formula, symmetry, system, theory, result, observed
CdAgTlS₂, P2/c, cell parameters taken from KAgCdS₂, r2SCAN, avg. NN distance rNN 2.578 angstrom; avg. NN distance at the Tl site (6 neighbors) 3.350 angstrom, -
Bi₂GeO₅, Cmc2₁, +3% biaxial (001) strain at constant perpendicular cell length, HSE06, calculated bandgap 3.82 eV, "Bi2GeO5 (orthorhombic, Cmc21): optical gap = 3.35 eV (powder, nanostructure, from absorption edge near 370 nm, nanosheet microflowers, UV-vis diffuse reflectance)"
WCd₂MgN₄, I-42m, -, PET-MAD-S 1.6 (machine-learned potential), wavenumber of the lowest-lying optical phonon at the Brillouin zone centre (negative if imaginary) 114.6 cm^-1, -
MgHg2ZnSe4, R3m, on the lattice of MgHg2ZnS4, PBEsol, calculated smallest direct gap 0.270 eV, -